optB88-vdW//rev-vdW-DF2 predicts that the dissociation of adsorbed COOH into adsorbed CO2 and H on the Si/Ti-terminated Ti5Si3(0001) surface (remark: not checked against measurements; the program warned about an electronic state) has a reaction energy with each species adsorbed separately of -1.66 eV. RPBE//rev-vdW-DF2 gives the reaction IrCl3* → IrCl2* + Cl* on Ir(111) precovered with 21.3 B per nm² (1.03 nm² cell) (remark: the barrier may be too high, as the path starts above the reactants' lowest state; the saddle has no imaginary mode on a rigid slab; the surface itself rearranges; the search may have missed a lower arrangement of the layer; the clean surface's value is doubtful) a transition-state energy relative to that on the clean surface, both referenced to the gas phase of -0.90 eV. r2SCAN on HSE06 geometries gives Co substituting for Ti (Co_Ti) in rutile titanium dioxide (space group P4_2/mnm, No. 136) (charge 0, spin 1/2, about C1 symmetry, nucleus: O with 1 Co at 1.89 Å and 2 Ti at 1.92 to 1.98 Å, 1.89 Å from the atom with the most spin, mean of 3 alike) (remark: a lower, rearranged state exists; in a test radical the isotropic part was over 25% off the all-electron value) a Fermi contact hyperfine coupling a_iso of ¹⁷O of -2.74 MHz and a uniaxial hyperfine constant b of the oxygen-17 nucleus (A∥ = a + 2b) of 5.70 MHz. r2SCAN+rVV10 predicts that the ligand transfer F* + Si(CH3)4 → CH3* + SiF(CH3)3, which hands CH3 to a top Y atom (originally bonded to 3 O and 3 F) on fluorinated bixbyite Y2O3(111), with 3.1 F per nm² (1.94 nm² cell) (remark: not checked against measurements; the reagent may bind far more strongly at the surface's O) has an energy of adsorption before the reaction step (negative if bound) of -0.49 eV. rev-vdW-DF2 gives a single F adatom supported on a MoSe2 monolayer sheet (remark: not checked against measurements) an adatom adsorption energy E_ads (gas-phase atom as zero, negative if bound) of -1.943 eV. B3LYP-D4/C-PCM gives the first transition state in the aqueous cleavage of the Si-O bond of Si(OH)3-OH by acid hydrolysis with H3O⁺ (4 further explicit waters, etchant at 1 mol/L, associative path; at this point: Si-O forms and H transfer) a Si–O distance to the leaving group of 1.755 Å, an imaginary frequency magnitude of 482 1/cm, a forming Si–O bond distance of 2.196 Å and an entering group–reaction centre–leaving group angle of 177 deg. HSE06 on r2SCAN+rVV10 geometries gives wurtzite GaN with Be on 8.33% of the cation sites and Si on 8.33% of the cation sites (stress-free, one quasi-random Ga40Be4Si4N48 cell, lowest unconstrained path found for polarization reversal in 48 formula units) a calculated band gap Eg (at the transition state) of 3.3 eV. r2SCAN ΔSCF on r2SCAN+rVV10 geometries predicts that a surface Hf atom (bonded to 6 O, and to O of the adsorbate; 1.6 Å below the adsorbate-free surface's top heavy atom; one of 2 alike) beside the adsorbed product of the step O-Ti(OiPr)3* + H2O → O-Ti(OH)(OiPr)2* + iPrOH (earlier: Ti(OiPr)4 binds at O-H and loses OiPr as iPrOH) on hydroxylated (-111) face of monoclinic-phase HfO2 bearing 2.3 terminal and 2.3 bridging OH groups per square nanometer (coverage 0.76 per nm²) (remark: its lab check passed, but had no case like this; its calibration, in a metal, may not carry over; the product may have lower forms; less sure for a transition metal in a compound) has a Hf 4f7/2 BE (vs. E_vac of the adsorbate-free surface, one-point calibration to experiment) of 21.46 eV. LAK on r2SCAN geometries gives an O atom (bonded to 3 Ga and 1 Zn at 1.91 to 2.39 Å) in amorphous Ga-Zn-O with Ga:Zn = 5:1 (defect-free, quenched sample 7) (remark: such values missed their lab check; a learned potential made the glass) a NQCC C_Q for ¹⁷O of 2.65 MHz. a mean-field microkinetic model on RPBE//rev-vdW-DF2 (worse than guessing on published processes) gives three-step thermal ALD of Co on the Co(0001) surface with sequential Co(CH2CHCH2)(CO)3, O2 and NH3 exposures (doses: 10 Pa for 2 s then 100 Pa for 10 s then 100 Pa for 10 s, with 5 s purges) (remark: this model missed its lab check; the model has no sink for the precursor's carbon, so any that stays limits growth; saturation is unsure, as dense layers rebuild the surface; no growth of Co, with solid Co3O4 favoured; that may be false, as this functional puts deposition too far uphill) a net growth per cycle (GPC) of Co at 100 °C of 0.00 atoms/nm². r²SCAN predicts that a Ga atom (neighbours O at 1.81, 1.83, 1.86 and 1.87 Å; nearest metal Ga at 3.02 Å; 2.45 Å from the defect) at interstitial H (charge +1; as a hydroxyl; nearest metals Ga at 2.4 Å, Ga at 2.5 Å, Ga at 2.6 Å, Ga at 3.0 Å and Ga at 3.4 Å) in amorphous In-Ga-O with In:Ga = 1:5 (remark: not checked against measurements; a learned potential made the glass; without the cell's charged background, about 0.2 eV higher per unit of positive charge; with the core hole its sign may differ) has an initial-state Ga 1s core-level binding energy shift relative to the Ga average in the defect-free film of 0.09 eV and an initial-state Ga 1s core-level binding energy shift relative to the same atom in the defect-free structure of 0.32 eV. HSE06 predicts that a defect pair of Ga substituting for Al and a native O interstitial (Ga_Al–O_i) in α-aluminum oxide (space group R-3c, No. 167) (charge +1, spin 1/2, about C1 symmetry, nucleus: Ga with 5 O at 1.82 to 2.07 Å, part of the defect, 2.5 Å from the atom with the most spin) has a ⁶⁹Ga nuclear quadrupole coupling eQV_zz/h of 23.5 MHz, a quadrupolar asymmetry parameter ηQ of 0.42, a Voronoi atomic spin population ρ of -0.003 electrons, a s contribution to the site's PAW-sphere spin magnetisation of -0.001 electrons, a site-projected net spin of p character (PAW sphere) of -0.002 electrons and a d contribution to the site's PAW-sphere spin magnetisation of -0.001 electrons. r2SCAN+rVV10 predicts that a cluster of 2 W atoms on the bare IrO2(110) surface (lowest flat-lying form) (remark: the thin slab distorts) has a closest W···W contact within the cluster of 2.57 Å, a distance to the nearest surface O atom of 1.95 Å, a net atomic charge summed over the cluster, Bader method of 3.02 e, a Hirshfeld-partitioned net spin moment on the supported cluster of 0.0 Bohr magnetons and a cluster–support adhesion energy, E_adh (gas-phase cluster fixed in the adsorbed geometry as reference, positive for binding) of 11.92 eV. optB88-vdW on rev-vdW-DF2 geometries predicts that an ordered monolayer of the carboxylic acid C19H38O2 (R-COOH → RCOO* + ½ H2, R = octadecyl) on bare (0001) surface of θ-TaN ending in an Ta layer (4.48 molecules per nm², 1 per cell) (remark: this kind of calculation missed its lab check; such changes were mostly too negative; noisy by about 0.05 eV; a carboxylate has bent over, and binds through its carbon too) has a work function change upon coating of -2.30 eV. RPBE ΔSCF on r2SCAN+rVV10 geometries predicts that an N atom (bonded to 2 C and Ta; one of 2 alike) of intact adsorbed Ta(NMe2)5 on bare W(110) (coverage 0.88 per nm²) (remark: its lab check passed, but had no case like this; partly dissociated, with a bond stretched by over 18%; at best metastable, as a reacted form is lower; the hole is probably overscreened in this small cell; a charge-transfer final state, so the main line may lie higher) has an EB(N 1s) (EF = 0, calibrated to one experimental line) of 398.02 eV. harmonic transition-state theory on rev-vdW-DF2 gives CH3OH* → CH2OH* + H*, Al/Cu-terminated θ-CuAl2(101) (remark: this method missed its lab check on barriers) a log10 of the forward rate constant in s⁻¹ at 200 °C of -4.8, a log10 of the forward rate constant in s⁻¹ at 300 °C of -1.9, a log10 of the forward rate constant in s⁻¹ at 400 °C of 0.2, a 300 °C reverse rate constant per site at unit coverages, log10(k/s⁻¹) of 0.7 and a log10 of the probability of reaction per surface impingement from the gas at 300 °C of -11.9.